DFT results

According to r2SCAN, Sn2Ti8C3N3 in P-3m1, trigonal has an electric field gradient Vzz at Sn of -27.7 ×10²¹ V/m² and a (Vxx − Vyy)/Vzz at the Sn site of 0.00.
According to r2SCAN, γ-Y2Si2O7 has an electric field gradient Vzz at Y of 9.65 ×10²¹ V/m², a (Vxx − Vyy)/Vzz at the Y site of 0.44, an electric field gradient Vzz at Si of 1.93 ×10²¹ V/m² and a (Vxx − Vyy)/Vzz at the Si site of 0.55.
At the r2SCAN level, AgPdCaGe2 in I-4m2, tetragonal shows an electric field gradient Vzz at Ca of 0.10 ×10²¹ V/m², a (Vxx − Vyy)/Vzz at the Ca site of 0.00, a magnitude of the Ca quadrupole coupling constant of 0.099 MHz, a highest ν_NQR(Ca) of 0.021 MHz, an electric field gradient Vzz at Pd of 1.58 ×10²¹ V/m² and a (Vxx − Vyy)/Vzz at the Pd site of 0.00.
At the r2SCAN level, TaNi4P2 in P42/mnm shows an electric field gradient Vzz at Ta of -13.3 ×10²¹ V/m², a (Vxx − Vyy)/Vzz at the Ta site of 0.76, a magnitude of the Ta quadrupole coupling constant of 1016 MHz, a highest ν_NQR(Ta) of 204 MHz, an electric field gradient Vzz at Ni of -4.00 ×10²¹ V/m² and a (Vxx − Vyy)/Vzz at the Ni site of 0.61.
At the r2SCAN level, Mn3Ni12Si in P4/mmm shows an electric field gradient Vzz at Si of -0.15 ×10²¹ V/m² and a (Vxx − Vyy)/Vzz at the Si site of 0.00.
At the r2SCAN level, Pt2MoGe3 in Pmc21, orthorhombic shows an electric field gradient Vzz at Mo of -3.75 ×10²¹ V/m², a (Vxx − Vyy)/Vzz at the Mo site of 0.76, a magnitude of the Mo quadrupole coupling constant of 1.99 MHz and a highest ν_NQR(Mo) of 0.548 MHz.
According to r2SCAN, PdGd2RaO5 in P4/mbm, tetragonal has an electric field gradient Vzz at Ra of -20.6 ×10²¹ V/m², a (Vxx − Vyy)/Vzz at the Ra site of 0.00, an electric field gradient Vzz at Gd of 11.2 ×10²¹ V/m², a (Vxx − Vyy)/Vzz at the Gd site of 0.07, a magnitude of the Gd quadrupole coupling constant of 344 MHz and a highest ν_NQR(Gd) of 172 MHz.
At the r2SCAN level, La2CuPN in P21/m shows an electric field gradient Vzz at Cu of 10.7 ×10²¹ V/m², a (Vxx − Vyy)/Vzz at the Cu site of 0.28, a magnitude of the Cu quadrupole coupling constant of 57.0 MHz, a highest ν_NQR(Cu) of 28.9 MHz, an electric field gradient Vzz at P of -1.97 ×10²¹ V/m² and a (Vxx − Vyy)/Vzz at the P site of 0.20.
At the r2SCAN+rVV10 level, ordered BaSe0.25S0.75 in Cmmm, orthorhombic shows an electric field gradient Vzz at Se of 0.35 ×10²¹ V/m² and a (Vxx − Vyy)/Vzz at the Se site of 0.76.
At the r2SCAN+U level, FeOF in Pmn21, orthorhombic shows an electric field gradient Vzz at Fe of 5.34 ×10²¹ V/m², a (Vxx − Vyy)/Vzz at the Fe site of 0.01, an electric field gradient Vzz at O of -5.63 ×10²¹ V/m², a (Vxx − Vyy)/Vzz at the O site of 0.42, a magnitude of the O quadrupole coupling constant of 3.48 MHz and a highest ν_NQR(O) of 1.01 MHz.
According to r2SCAN, Ga2RhTa in P4/mmm, tetragonal has an electric field gradient Vzz at Ga of -3.98 ×10²¹ V/m², a (Vxx − Vyy)/Vzz at the Ga site of 0.00, a magnitude of the Ga quadrupole coupling constant of 16.5 MHz and a highest ν_NQR(Ga) of 8.23 MHz.
According to r2SCAN, ordered K0.75Li0.25Si in Pnma, orthorhombic has an electric field gradient Vzz at Li of -0.189 ×10²¹ V/m², a (Vxx − Vyy)/Vzz at the Li site of 0.07, a magnitude of the Li quadrupole coupling constant of 0.183 MHz and a highest ν_NQR(Li) of 0.092 MHz.